First-principles data

Sb4Se3 (R-3m) was studied in HSE06+SOC, where its undoped Seebeck coefficient (a, 900 K) equals 19 μV/K, its undoped Seebeck coefficient (c, 300 K) equals 36 μV/K, its undoped Seebeck coefficient (c, 600 K) equals 2 μV/K and its undoped Seebeck coefficient (c, 900 K) equals -75 μV/K. Within r²SCAN+SOC, ordered Sn0.5Ge0.5Te (Pnma) (remark: The undoped crystal's own electrons and holes change the coefficient by 10 μV/K or more up to 10¹⁸ per cm³ at 300 K, up to 10¹⁹ at 600 K and up to 10²⁰ at 900 K, and the second set's often at heavier doping and lower temperature too. Those values, of which some even have their sign reversed, hang on the gap, and on giving electrons and holes the same relaxation time. r2SCAN usually makes a gap too narrow. HSE06 gives these bands a gap of 0.47 eV) is found to have a undoped Seebeck coefficient (a, 300 K) of 308 μV/K, a undoped Seebeck coefficient (a, 600 K) of 131 μV/K and a undoped Seebeck coefficient (a, 900 K) of 56 μV/K.